We ran rev-vdW-DF2//r2SCAN+rVV10 on tricarbonyl(2,3-dimethylbutadiene)ruthenium adsorbed on a full inhibitor layer of butanethiol (bound by BuSH → C4H9S* + ½ H2; 5.7 per nm²), less one molecule per cell, on Ru (0001), bare (1.57 nm² periodic slab model) (remark: not checked against measurements) and found that its adsorption energy for molecular (undissociated) adsorption, negative if favorable is -0.53 eV. When the reaction [C4H9S]* + ZnEt2 → Et* + [C4H9S]ZnEt* (ZnEt2 = diethylzinc) at a full inhibitor layer of butanethiol (bound by BuSH → C4H9S* + ½ H2; 5.9 per nm²), less one molecule per cell, on Mo (110), bare (at a gas pressure of 10 Pa, in a 1.54 nm² simulation cell) is calculated with transition-state theory on r2SCAN+rVV10 (remark: not checked against measurements; from a constrained structure, not a true saddle; the top may be a constrained point on the way into the layer; with estimated vibrations), the log10 of the forward prefactor in s⁻¹ at 250 °C, with the adsorbed state as the initial state is 12.7 and the log10 k<sub>fwd</sub> (k<sub>fwd</sub> in s⁻¹, adsorbed reactant) at 250 °C is 9.4. We ran ωB97M-V//r2SCAN+rVV10 on the reaction [C8H17O3P]H* + Ru(EtCp)2 → [C8H17O3P]Ru(EtCp)* + EtCpH (Ru(EtCp)2 = bis(ethylcyclopentadienyl)ruthenium) at a full inhibitor layer of octylphosphonic acid (bound by OctPO3H2 + OH* → PC8H18O3* + H2O; 4.1 per nm²), less one molecule per cell, on a-SiO<sub>2</sub> (4.1 OH/nm²) (1.45 nm² periodic slab model) (remark: not checked against measurements; a higher saddle may lie on the way; from a constrained structure, not a true saddle; one patch of a glass that a learned potential made; the reference layer relaxed to a lower form; the slab has a lower form) and found that its E<sub>TS</sub> − E(separated reactants) is 2.22 eV and its barrier height measured from the adsorbed state is 3.09 eV. When bis(cyclopentadienyl)nickel adsorbed on a full inhibitor layer of butanethiol (bound by BuSH → C4H9S* + ½ H2; 5.6 per nm²) on pristine TiN(100) (1.78 nm² periodic slab model) is calculated with r2SCAN+rVV10 (remark: the reference layer relaxed to a lower form), the shortest H···H distance between the molecule and an inhibitor is 2.28 Å, the height of the precursor Ni atom above the topmost heavy atom of the undisturbed layer is 3.6 Å and the net Bader charge on the adsorbed molecule is 0.01 e.